Computed values

Task: estimate the DFT-r2SCAN result for MgSc2Se4 (I-42d).
Answer: hole mass (in the ab plane) 0.74 m_e and hole mass (along c) 0.33 m_e

Q: What does r2SCAN+rVV10 give for C3F4 (Pbcn)?
A: The hole mass (along c) is 2.5 m_e and the hole mass (along b) is 8.0 m_e.

Q: What does DFT-r2SCAN give for La5InS8 (I-4)?
A: The hole mass (in the ab plane) is 0.75 m_e and the hole mass (along c) is 1.5 m_e.

Task: estimate the DFT-r2SCAN result for K2BaS12O12 (P2/c).
Answer: hole mass (at 6° from c) 5.5 m_e and hole mass (at 6° from the normal to the bc plane) 10 m_e

Task: estimate the DFT-r2SCAN result for CdGaPS (R3m).
Answer: hole mass (in the ab plane) 0.36 m_e and hole mass (along c) 1.4 m_e

Q: What does r2SCAN+rVV10 give for Sr2TeAt2 (P-3m1)?
A: The hole mass (in the ab plane) is 1.2 m_e and the hole mass (along c) is 0.50 m_e.

Task: estimate the r2SCAN+rVV10 result for NpI2Br (C2/m).
Answer: hole mass (at 6° from c) 0.71 m_e, hole mass (at 6° from the normal to the bc plane) 2.8 m_e and hole mass (along b) 3.7 m_e

Task: estimate the DFT-r2SCAN result for Sr2MgMoO6 (I4/m).
Answer: hole mass (in the ab plane) 3.2 m_e and hole mass (along c) 1.4 m_e

Task: estimate the DFT-r2SCAN result for K3VO3S (P21/m).
Answer: hole mass (along b) 6.3 m_e and hole mass (at 13° from a) 23 m_e

Task: estimate the r2SCAN+rVV10 result for FrGdZnSe3 (Cmcm).
Answer: hole mass (along a) 0.31 m_e, hole mass (along c) 2.8 m_e and hole mass (along b) 5.7 m_e

Task: estimate the DFT-r2SCAN result for CaHf15O31 (P1).
Answer: hole mass (at 21° from [1−1−1]) 2.1 m_e, hole mass (at 21° from [1−11]) 3.5 m_e and hole mass (at 18° from [110]) 30 m_e

Q: What does r2SCAN+rVV10 give for C12H13N3O6 (P21)?
A: The hole mass (along a) is 4.3 m_e and the hole mass (along b) is 12 m_e.